The reaction Ru(tmm)(CO)3 → C7H5O3Ru* + H* (by C-H scission; Ru(tmm)(CO)3 = tricarbonyl(trimethylenemethane)ruthenium) at a full inhibitor layer of (dimethylamino)dimethyl(octyl)silane (bound by SiMe2(nOct)(NMe2) → SiC12H28N* + ½ H2; 1.9 per nm²), less one molecule per cell, on bare Ru(0001) (1.57 nm² cell, gas at 10 Pa) was studied in transition-state theory on r2SCAN+rVV10 (remark: not checked against measurements; assumes that the H is carried off; from a constrained structure, not a true saddle; the reference layer relaxed to a lower form; the top may be a constrained point on the way into the layer; with estimated vibrations), where its log10 of the site-normalised net rate (s⁻¹) at 150 °C, parallel reactions not considered equals 3.6, its log10 of the site-normalised net rate (s⁻¹) at 250 °C, parallel reactions not considered equals 2.6 and its log10 of the site-normalised net rate (s⁻¹) at 350 °C, parallel reactions not considered equals 2.0. Within transition-state theory on HSE06-D3(BJ)//r2SCAN+rVV10, the reaction O-H* + Hf(NMe2)4 → O-Hf(NMe2)3* + HNMe2 (Hf(NMe2)4 = tetrakis(dimethylamido)hafnium) at a full inhibitor layer of bis(dimethylamino)dimethylsilane (bound by SiMe2(NMe2)2 + H* → SiC4H12N* + C2H7N; 2.0 per nm²) on amorphous MoO3 with an OH density of 4.1 nm⁻², as a model of native Mo oxide (lateral cell area 1.46 nm², under 10 Pa of gas) (remark: not checked against measurements; from a constrained structure, not a true saddle; one patch of a glass that a learned potential made; the true top may be higher; with estimated vibrations) is found to have a log10 γ (γ = reaction probability per collision) at 250 °C of 0.0. Within r2SCAN+rVV10, RuO4 adsorbed on a full inhibitor layer of thiophene (bound by thiophene → C4H3S* + ½ H2; 4.7 per nm²), less one molecule per cell, on bare (111) face of copper (1.48 nm² surface unit cell) (remark: not checked against measurements) is found to have a molecular adsorption energy (negative if bound) of -3.70 eV. Within transition-state theory on rev-vdW-DF2//r2SCAN+rVV10, the reaction [C7H5O2]* + Ru(EtCp)2 → EtCp* + [C7H5O2]Ru(EtCp) (Ru(EtCp)2 = bis(ethylcyclopentadienyl)ruthenium) at a full inhibitor layer of benzoic acid (bound by PhCOOH + OH* → C7H5O2* + H2O; 3.4 per nm²) on amorphous SiO2 with 4.1 OH per nm² (1.45 nm² cell, gas at 10 Pa) (remark: not checked against measurements; from a constrained structure, not a true saddle; one patch of a glass that a learned potential made; the final products' energy is unknown; the slab has a lower form; with estimated vibrations) is found to have a log10 of the site-normalised net rate (s⁻¹) at 150 °C, parallel reactions not considered of -61.0, a log10 of the site-normalised net rate (s⁻¹) at 250 °C, parallel reactions not considered of -50.0 and a log10 of the site-normalised net rate (s⁻¹) at 350 °C, parallel reactions not considered of -42.5. The reaction Ge-H* + Si3H8 → Ge-SiH2(SiH3)* + SiH4 on H/Si0.5Ge0.5(100)-(2×1) (two H per dimer, one on each atom) (1.22 nm² surface unit cell) was studied in r2SCAN+rVV10 (remark: this method missed its lab check on barriers; one random arrangement of the alloy), where its transition-state energy relative to the adsorbed state equals 2.04 eV and its energy of the transition state with respect to the separated reactants equals 1.59 eV. The reaction SiH3(NiPr2) → SiH3* + NiPr2* (SiH3(NiPr2) = (diisopropylamino)silane) at a full inhibitor layer of butanethiol (bound by BuSH → C4H9S* + ½ H2; 6.1 per nm²) on bare (110) face of tungsten (lateral cell area 1.48 nm², under 10 Pa of gas) was studied in transition-state theory on rev-vdW-DF2//r2SCAN+rVV10 (remark: not checked against measurements; from a constrained structure, not a true saddle; the final products' energy is unknown; the inhibitors move aside, over an unknown barrier; with estimated vibrations), where its log10 of the site-normalised net rate (s⁻¹) at 150 °C, parallel reactions not considered equals -82.4, its log10 of the site-normalised net rate (s⁻¹) at 250 °C, parallel reactions not considered equals -67.0 and its log10 of the site-normalised net rate (s⁻¹) at 350 °C, parallel reactions not considered equals -56.5. The reaction HfCp2Me2 → HfC6H8* + C5H5* + CH3* (in which further bonds part too; HfCp2Me2 = bis(cyclopentadienyl)dimethylhafnium) on bare Mo(110) (1.12 nm² cell) was studied in r2SCAN+rVV10 (remark: not checked against measurements; other bonds change too), where its reaction energy from the separated reactants to the adsorbed products, with the surface annealed equals -3.78 eV. The reaction Ru(chd)(CO)3 → Ru(chd)(CO)2* + CO* (Ru(chd)(CO)3 = tricarbonyl(1,3-cyclohexadiene)ruthenium) on disordered RuO2 layer on Ru(0001), with 3.8 OH per nm² (a model of ruthenium's native oxide) (1.57 nm² cell, gas at 10 Pa) was studied in transition-state theory on rev-vdW-DF2//r2SCAN+rVV10 (remark: this method missed its lab check on sticking probabilities; a lower, reacted state exists; its electronic state is in doubt; one patch of a glass that a learned potential made; with estimated vibrations), where its log10 of the rate constant from the adsorbed state in s⁻¹ at 250 °C equals 2.8.